Calculated properties

We ran r2SCAN on O-vacancy defect near the interface between SiO2 and Si(111) (within a-SiO2, 2.4 Å beyond interface 1, first shell of 2 Si) (remark: one site in one model; one charge is only metastable; the carrier is trapped on other atoms nearby; its rebonding leaves an atom further out short of a bond; the same calculation in HSE06 missed its lab check) and found that its thermodynamic transition level ε(+2/+1) relative to the Si valence band maximum is -0.19 eV and its thermodynamic transition level ε(+1/0) relative to the Si valence band maximum is -0.94 eV.